First-principles data

crystal	symmetry	case	method	remark	result
FeB-type titanium monosilicide	No. 62	(001) surface, film 10.0 angstroms in thickness	GGA-PBEsol	-	N(E) within ~0.2 eV of E_F 0.858 states/eV per atom
Al₂Cu	No. 12	(001) surface, film 9.0 angstroms in thickness	GGA-PBE	-	N(E) within ~0.2 eV of E_F 0.352 states/eV per atom
NbSTe	No. 160	2D sheet, N = 3 layers	GGA-PBE	-	N(E) within ~0.2 eV of E_F 1.061 states/eV per atom
HfNi₂Si₂	No. 139	-	GGA-PBEsol	-	N(E) within ~0.2 eV of E_F 0.528 states/eV per atom
fluorite-type platinum dialuminide	-	(111) surface, film 6.8 angstroms in thickness	RPBE	-	N(E) within ~0.2 eV of E_F 0.464 states/eV per atom
SnSTe	No. 156	2D sheet, N = 4 layers	r²SCAN+D3(BJ)	-	N(E) within ~0.2 eV of E_F 0.237 states/eV per atom
CoNiSi2	Pmm2	(110) surface, 8.6 Å film	r²SCAN+rVV10	-	N(E) within ~0.2 eV of E_F 0.466 states/eV per atom; DOS spin polarization near E_F -25.72 %; maximum spin magnetic moment on a single atom 0.620 Bohr magnetons
W	Im-3m	(111) surface, 6.4 Å film	GGA-PBE	-	N(E) within ~0.2 eV of E_F 0.928 states/eV per atom
hcp Ag	P63/mmc	(0001) surface, 14.5 Å film	rSCAN	-	N(E) within ~0.2 eV of E_F 0.290 states/eV per atom
Hf3ZrSe7Te	Cm	sheet, 2 layers	PBE+D3(BJ)	doubtful	N(E) within ~0.2 eV of E_F 0.091 states/eV per atom
WCrSi₄	No. 12	(100) surface, film 15.3 angstroms in thickness	rev-vdW-DF2	doubtful	N(E) within ~0.2 eV of E_F 0.422 states/eV per atom
FeNbO₂Se₂	No. 10	2D sheet, N = 2 layers	rev-vdW-DF2	-	N(E) within ~0.2 eV of E_F 0.602 states/eV per atom; DOS spin polarization near E_F -27.55 %; maximum spin magnetic moment on a single atom 2.642 Bohr magnetons